Computed values

Calculations on NaBrF4 (I4/mcm) with r2SCAN with spin–orbit coupling yield a magnitude of the valence-band spin splitting of 0.00 meV, a linear spin-splitting coefficient for holes of 0.00 eV Å, a conduction-band spin splitting Δc of 0.00 meV and a linear spin-splitting coefficient of the conduction band of 0.00 eV Å.

Calculations on HfInCuS3 (P21/m) with r2SCAN with spin–orbit coupling yield a magnitude of the valence-band spin splitting of 0.00 meV, a linear spin-splitting coefficient for holes of 0.00 eV Å, a conduction-band spin splitting Δc of 0.00 meV and a linear spin-splitting coefficient of the conduction band of 0.00 eV Å.

With r2SCAN with spin–orbit coupling, we obtain for TlRbIBr (P4/mmm) a magnitude of the valence-band spin splitting of 0.00 meV, a linear spin-splitting coefficient for holes of 0.00 eV Å, a conduction-band spin splitting Δc of 0.00 meV and a linear spin-splitting coefficient of the conduction band of 0.00 eV Å.

Calculations on NbSbF10 (P-1) with r2SCAN with spin–orbit coupling yield a magnitude of the valence-band spin splitting of 0.00 meV, a linear spin-splitting coefficient for holes of 0.00 eV Å, a conduction-band spin splitting Δc of 0.00 meV and a linear spin-splitting coefficient of the conduction band of 0.00 eV Å.